DFT results

CoAl (Pm-3m), diffusion of interstitial Cl, Cl surrounded by 2 Co and 3 Al at the rate-determining saddle point for three-dimensional diffusion; r2SCAN (remark: run without spin, though r2SCAN would give the crystal moments); minimum Cl-Co distance: 1.95 angstrom; minimum Cl-Al distance: 2.04 angstrom; shortest distance from Cl to any Co site of the undistorted host lattice: 1.48 angstrom; Cl hop length: 1.06 angstrom